{"formula": "N2 Ti3 V1", "sg": "Cmcm, orthorhombic", "xc": "r2SCAN", "cell volume per atom [Å3/atom]": 11.8}
{"formula": "BaCdO2", "sg": "P3121", "xc": "G0W0 with spin-orbit coupling", "calculated band gap [eV]": 3.28}
{"formula": "Na8 O18 Si7", "sg": "R3̄m, rhombohedral", "xc": "HSE06", "calculated smallest direct gap [eV]": 6.65}
{"formula": "Rh1 Ti2", "sg": "I4/mmm, tetragonal", "xc": "r2SCAN", "G [GPa]": 91, "Young's modulus of elasticity [GPa]": 233}
{"formula": "ZrTi2N", "sg": "Cmmm", "xc": "r2SCAN", "formation energy from the elements [eV per atom]": -1.11}
{"formula": "Cu1 Te3 Tl1 Zr1", "sg": "Cmcm, orthorhombic", "xc": "r2SCAN", "cell volume per atom [Å3/atom]": 28.9}
{"formula": "Ba3AsP2", "sg": "P-62m", "xc": "r²SCAN+rVV10", "bulk modulus B [GPa]": 40}
{"formula": "Ge16 Lu1 P32 Zn15", "sg": "I4̄, tetragonal", "xc": "r2SCAN", "mass per unit volume [g/cc]": 4.24, "E_hull (compound itself excluded from the hull) [meV per atom]": 45, "atomisation energy per atom [eV per atom]": 3.36, "DOS(E_F) [per eV per atom]": 0.15}
{"formula": "Ag2BeSiS4", "sg": "I-4", "case": "interstitial C", "xc": "the study of a defect (r²SCAN, against HSE06's band edges)", "defect formation energy at mid-gap under the most favorable growth conditions [eV]": 3.83, "formation energy of the interstitial with the Fermi level at midgap, referenced to the pure element [eV]": 3.83}
{"formula": "Au1 P3 Pr2(103) slab", "sg": "Pnma, orthorhombic", "xc": "r2SCAN", "work function Φ [eV]": 3.90}
{"formula": "B1 Hf4 N2(130) slab", "sg": "Cmcm, orthorhombic", "xc": "r2SCAN", "remark": "on (130), with the saddle 0.57 eV below the gas", "activation barrier E_a for dissociative adsorption of NH₃(g) calculated with the r2SCAN functional [eV]": 0.00}
{"formula": "B2 Fe1 Ir5 Sc2(310) slab", "sg": "P4/mbm, tetragonal", "xc": "r2SCAN", "surface energy [J m⁻²]": 2.64}
{"formula": "Co6 In1 Sc12(310) slab", "sg": "Im3̄, cubic", "xc": "r2SCAN", "surface energy [J m⁻²]": 1.50}
{"formula": "Bi2TeO6", "sg": "Cmce", "xc": "HSE06+D3", "cell volume per atom [Å3/atom]": 13.0}
{"formula": "pyrochlore yttrium dititanate", "xc": "r²SCAN+rVV10 for the defects, against the other code's G0W0 band edges", "p-type pinning energy E_pin(p) − E_VBM(G₀W₀) [eV]": 1.66, "n-type doping limit below the G0W0 CBM [eV]": 0.37}
{"formula": "3R-Lu₂CCl₂", "xc": "the RPA on parting layers (on PBEsol's orbitals, with r²SCAN+rVV10's spacing and relaxation)", "exfoliation energy per unit area at the RPA level [meV/Å^2]": 11.2}
{"formula": "Au4 K2 Na1(0001) slab", "sg": "R3̄m, rhombohedral", "xc": "r²SCAN+rVV10", "surface energy [J m⁻²]": 0.09}
{"formula": "Au4 Ca1 Pd2", "sg": "I4/mmm, tetragonal", "xc": "r2SCAN", "mass per unit volume [g/cc]": 13.33, "E_hull (compound itself excluded from the hull) [meV per atom]": -12, "atomisation energy per atom [eV per atom]": 3.88, "DOS(E_F) [per eV per atom]": 0.33}
{"formula": "BaGe4O9", "sg": "P321", "case": "(10-10) surface", "xc": "r2SCAN", "surface energy [J m⁻²]": 1.22}
{"formula": "alpha-MnMoO4", "sg": "C2/m", "xc": "r2SCAN", "maximum local magnetic moment [μB]": 4.07, "J_s [T]": 0.00, "ferromagnetic stabilization energy relative to the lowest competing magnetic order [meV per magnetic atom]": -13}
{"formula": "IrSb6O12", "sg": "R-3", "xc": "r2SCAN", "maximum local magnetic moment [μB]": 1.02, "J_s [T]": 0.00, "ferromagnetic stabilization energy relative to the lowest competing magnetic order [meV per magnetic atom]": -61}
{"formula": "MgNi4O6", "sg": "Cmcm", "xc": "r2SCAN", "G [GPa]": 79, "Young's modulus of elasticity [GPa]": 209}
{"formula": "Co1 Fe1 V2 Zr2", "sg": "C2/m, monoclinic", "xc": "r2SCAN", "calculated band gap [eV]": 0.00}
{"formula": "Bi1 La1 O3", "sg": "R3c, rhombohedral", "case": "substitutional Pb impurity at the La site (Pb(La))", "xc": "the study of a defect in DD-RSH-CAM (with r²SCAN's lattice and size correction)", "donor level below the CBM (DD-RSH-CAM) [eV]": 3.08, "E_A − E_VBM of the defect (DD-RSH-CAM) [eV]": 2.23, "depth of the deepest CTL from the closest band edge (DD-RSH-CAM functional) [eV]": 2.23}
{"formula": "Ag1 Pd1 Th4", "sg": "I422, tetragonal", "xc": "r²SCAN+rVV10", "cell volume per atom [Å3/atom]": 26.8}
{"formula": "PuGa3", "sg": "P63/mmc", "xc": "r2SCAN", "net spin moment [Bohr magnetons per atom]": 0.00}
{"formula": "Bi2 Er6 Mn1", "sg": "P6̄2m, hexagonal", "xc": "r²SCAN+rVV10", "G [GPa]": 36, "Young's modulus of elasticity [GPa]": 90}
{"formula": "Cu1 Pt1", "sg": "P4/mmm, tetragonal", "xc": "r2SCAN", "net spin moment [Bohr magnetons per atom]": 0.00}
{"formula": "B6 Bi4 O15(001) slab", "sg": "C2/c, monoclinic", "xc": "r²SCAN+rVV10", "VBM depth below vacuum [eV]": 6.97}
{"formula": "AgCd2GaS4", "sg": "Pmn21", "xc": "derived from HSE06, and from the study of doping limits (r²SCAN, against HSE06's band edges)", "Fermi energy range ΔE_F between the two doping limits [eV]": 1.27}
{"formula": "As1 Au1 Te1(100) slab", "sg": "C2/m, monoclinic", "xc": "the study of adsorption in HSE06+D4 (starting from r²SCAN+rVV10's structures)", "energy of adsorption of hydrogen from D4-corrected HSE06 [eV]": 0.39}
{"formula": "Bi3TeSe6", "sg": "P21/m", "xc": "r²SCAN+rVV10", "mass per unit volume [g/cc]": 6.72, "E_hull (compound itself excluded from the hull) [meV per atom]": 69, "atomisation energy per atom [eV per atom]": 2.90, "DOS(E_F) [per eV per atom]": 0.05}